First-principles data

Task: estimate the PBE0@PBE result for Zr2Br5Cl3 (space group P1).
Answer: calculated minimum vertical band gap 5.002 eV

Q: What does hybrid DFT (HSE06) give for 2H-LiNbS2 ([11-20] axis strained uniaxially by -1.2%)?
A: The calculated minimum vertical band gap is 2.155 eV.

Task: estimate the HSE03 result for dicalcium germanate (space group P-3m1).
Answer: calculated minimum vertical band gap 5.109 eV

Q: What does HSE06@PBE give for Mo2S3Se (space group Pmm2) (+3.6% biaxial strain in the (010) plane)?
A: The calculated minimum vertical band gap is 1.403 eV.